Calculated properties

LaNi4Si2 [I4/mcm, No. 140], (101) facet, 5.1-Å-thick slab
functional: r²SCAN
density of states within about 0.2 eV of the Fermi energy: 0.726 states/eV per atom

Ba8Sb5Te [I-4, No. 82], neutral Ba monovacancy (site 1 of 2), 28-site supercell, all Δμ = 0 relative to the elemental phases
functional: SevenNet-0 (machine-learned potential)
energy of formation: 2.30 eV

ordered Hf2Ge0.5Si0.5 [I422, No. 97], neutral Ge monovacancy, 24-site supercell, all Δμ = 0 relative to the elemental phases
functional: SCAN+rVV10
remark: doubtful: it includes the strain energy of another functional's geometry
energy of formation: 3.90 eV

Se10Sn4Ta [P-3m1, No. 164], Te-for-Se substitution (site 2 of 5), 1 of 30 replaced
functional: r²SCAN+D3(BJ)
remark: doubtful
density of states within about 0.4 eV of the Fermi energy: 0.197 states/eV per atom

BaO11Ti5 [P2_1/c, No. 14], neutral O monovacancy (site 11 of 11), 68-site supercell
functional: LDA
theoretical largest E_g near the Fermi energy: 2.207 eV
theoretical HOMO-LUMO gap: 0.332 eV

U2Co3Ge [P63/mmc]
functional: SevenNet-0 (machine-learned potential)
atomic volume: 14.8 Å³/atom

Fe4Ge2Sc3Si2 [Immm, No. 71]
functional: SOGGA
remark: not the ground state
formation energy per atom: -0.70 eV atom⁻¹

PtTe [R-3m]
functional: r²SCAN
density of states within about 0.4 eV of the Fermi energy: 0.441 states/eV per atom

ZrRh5Al4 [P4/mmm], (110) surface, 8.4 Å film
functional: HSE06
density of states within about 0.2 eV of the Fermi energy: 0.406 states/eV per atom

As2GeNi5, slab cut parallel to the (001) plane, around 11 Å in thickness, indices relative to the ordered structure's axes, outermost As exchanged for Sb
functional: HSE12s+SOC
electron work function: 4.96 eV

CoMnRhTi [F-43m, No. 216], (110) facet, 6.3-Å-thick slab
functional: PBEsol
theoretical bandgap energy: 0.00 eV

barite (BaO4S), neutral S monovacancy, 48-site supercell
functional: PBEsol
total spin magnetic moment of the cell: 6 Bohr magnetons
highest spin moment of any atom: 1.460 Bohr magnetons

In2Pd, slab cut parallel to the (111) plane, t ≈ 7 Å, outermost In atoms replaced with Zn
functional: PBEsol
avg. NN distance r_NN: 2.631 Å
geometric thickness (center to center of the outermost atoms): 3.877 Å
minimum distance d_min from a substitution site to any atom in the rest of the slab: 2.607 Å

CaLaRuY2 [P4/mmm, No. 123], neutral La monovacancy, 30-site supercell
functional: r²SCAN
density of states within about 0.4 eV of the Fermi energy: 0.902 states/eV per atom

In6Ga2As5Sb3 [Pm], Ge substituting for Sb (next to 1 Ga and 3 In), 1 in 6
functional: r²SCAN
unit-cell parameter a: 8.679 Å
b lattice parameter: 4.311 Å
c: 12.38 Å
average bond length at the dopant site (4 nearest neighbors): 2.582 Å
volume change per atom: -1.536 %

anti-CdI2-type CTa2, Ce-for-Ta substitution, 1 of 18 replaced
functional: PBEsol
density of states within about 0.4 eV of the Fermi energy: 0.477 states/eV per atom